First-principles data

Q: What does HSE06 hybrid DFT give for interstitial Rh in Si (most favourable atomic arrangement for each defect charge) (remark: it may have changed its form)?
A: The formation energy relative to the unstrained crystal at -2% biaxial strain in the (001) plane, most stable orientation, defect charge -1, Fermi energy at the valence band edge is -50 meV.